DFT results

Q: What does rev-vdW-DF2 give for the reaction MoH2(EtCp)2* → MoH2(EtCp)* + (EtCp)* on Mo(110) precovered with 9.1 H per nm² (slab cell with a surface area of 1.75 nm²) (remark: this method missed its lab check on clean surfaces' barriers; only an estimate, as no saddle converged)?
A: The transition-state level on the energy profile, with the gas-phase reactant as zero is -3.87 eV and the TS energy shift, covered minus clean surface, gas-referenced is 0.54 eV.

Q: What does RPBE//rev-vdW-DF2 give for the reaction SiH3N(CH3)2* → N(CH3)2* + SiH3* on Si-terminated PtSi(011) (axes b < a < c) precovered with 3.8 CH2CHCH2 per nm² (slab cell with a surface area of 1.58 nm²) (remark: any barrier to entering the layer is left out)?
A: The transition-state level on the energy profile, with the gas-phase reactant as zero is 1.57 eV.

Task: estimate the r2SCAN+rVV10//rev-vdW-DF2 result for the reaction IrCl(CO)3* → IrCl(CO)2* + CO* on Ir(111) precovered with 21.3 B per nm² (1.03 nm² cell) (remark: the same calculation in rev-vdW-DF2 missed its lab check on clean surfaces' barriers; the barrier may be too high, as the path starts above the reactants' lowest state; the search may have missed a lower arrangement of the layer).
Answer: transition-state level on the energy profile, with the gas-phase reactant as zero -1.62 eV and TS energy shift, covered minus clean surface, gas-referenced 2.30 eV

Task: estimate the RPBE//rev-vdW-DF2 result for the reaction RhCp(CO)2* → Rh(cyclo[CCHCHCHCH])(CO)2* + H* on Rh(211) precovered with 11.2 H per nm² (1.78 nm² cell) (remark: the barrier may be too low, as DFT didn't follow the whole path; DFT didn't follow the whole path; the saddle is mainly another motion than the bond's breaking).
Answer: transition-state level on the energy profile, with the gas-phase reactant as zero -0.42 eV